According to HSE06@PBE, SrCa₂F₆ (10-10) [P-3m1, no. 164] (film thickness 13.6 Å) has a valence band maximum below the vacuum level of 8.88 eV.
According to DFT (PBEsol), a (001) film of Mn2Fe3 (about 13 Å thick ({310} on the underlying cubic axes)) has a near-Fermi-level density of states (DOS, window half-width ≈ 0.2 eV) of 1.143 states/eV per atom, an electron spin polarization in an energy window around E_F of 34.34 % and a largest atomic spin magnetic moment of 3.281 Bohr magnetons.
According to DFT (PBEsol), HgZnSSe (11-20) [R3m, no. 160] (film thickness 4.1 Å) has a γ_surf of 0.26 J m⁻².
At the revPBE level, NaO2 [Pnnm] (remark: doubtful: it includes the strain energy of another functional's geometry) shows a heat of formation of -0.60 eV per atom. In experiments on NaO2 (Fm-3m), the formation enthalpy is -260.2 kJ/mol (298 K).
According to r2SCAN+D3(BJ), an ultrathin sheet of ordered SnS₁.₅Se₀.₅ [P2₁/m, no. 11] (1-layer-thick film) has a cleavage energy E_cl of 0.28 J m⁻².
According to DFT (PBEsol), TaNbCN (100) [Imm2, no. 44] (film thickness 7.5 Å) has a calculated band gap E_g of 0.00 eV.
According to DFT-LDA, ordered ZnSe₀.₈Te₀.₂ (11-20) [R3m, no. 160] (film thickness 8.0 Å) has a γ_surf of 0.46 J m⁻².
According to PBE0@PBE, KInS₂ (11-20) [R-3m, no. 166] (film thickness 7.9 Å) has a calculated band gap E_g of 4.11 eV.
According to DFT-LDA, In2SiS [R3m] has a lattice constant a of 4.255 Å and a unit-cell edge length c of 20.08 Å.
At the DFT (PBE) level, an ultrathin sheet of HfPtSe₂Te₂ (remark: doubtful) shows a near-Fermi-level density of states (DOS, window half-width ≈ 0.4 eV) of 0.254 states/eV per atom.
At the AM05 level, a neutral Zr-on-Si antisite (next to 2 Hf, 5 Si, 2 Ti and 1 Zr) in HfZrTi2Si8 [C222] (36-atom cell) shows a near-Fermi-level density of states (DOS, window half-width ≈ 0.4 eV) of 0.402 states/eV per atom.
According to DFT (PBE), the (001) surface of Ag2CO3 [P21/m] (9.8 Å film) has a valence band maximum below the vacuum level of 6.17 eV.
At the DFT (PBEsol) level, α-lithium iodate (10-10) (film thickness 4.7 Å) shows a valence band maximum below the vacuum level of 6.28 eV.
According to LAK, ordered In₀.₅Ga₀.₅As (100) [Pmn2₁, no. 31] (film thickness 4.2 Å) (remark: doubtful: it includes the strain energy of another functional's geometry) has a γ_surf of 0.48 J m⁻².
According to PBE+D3(BJ), a Cl-on-S substitution (site 2 of 2) in Hf₂SSeTe₂ [Cm, no. 8] (1 out of 4) has a lattice constant a of 26.36 Å, a cell length b of 3.765 Å, a unit-cell edge length c of 6.510 Å, a mean distance between the dopant and its 3 nearest neighbours of 2.652 Å and a change in cell volume per atom of 0.140 %.
According to DFT (PBEsol), RuCoNi (010) [P2₁/m, no. 11] (film thickness 6.4 Å) has a near-Fermi-level density of states (DOS, window half-width ≈ 0.2 eV) of 1.529 states/eV per atom, an electron spin polarization in an energy window around E_F of -7.06 % and a largest atomic spin magnetic moment of 1.623 Bohr magnetons.